Computed values

[PET-OMat-S (machine-learned potential)] L10 NiPd [#123]: bulk modulus = 175 GPa
[PBE+U] strontium hafnium titanium oxide Sr₂HfTiO₆ [#225]: bulk modulus = 162 GPa
[DFT (LDA)] Hg₂Zn₃S₄Se [#44]: bulk modulus = 75 GPa
[DFT-PBEsol] CaSiGe [#160]: bulk modulus = 60 GPa
[DFT-PBEsol] AlB₃P₄ [#215]: bulk modulus = 136 GPa
[PET-MAD-S 1.6 (machine-learned potential)] intermetallic NbMo₂ [#69]: bulk modulus = 160 GPa
[DFT-r2SCAN] magnesium cadmium oxide MgCdO₂ [#123]: bulk modulus = 156 GPa
[PET-OMAD-S (machine-learned potential)] Al₃Ga₂AsSb₄ [#8]: bulk modulus = 52 GPa